* La2PdPtSi2 (Pc): r2SCAN average distance from Pd to its 3 nearest neighbors 2.475 Å, average distance from Pt to its 3 nearest neighbors 2.435 Å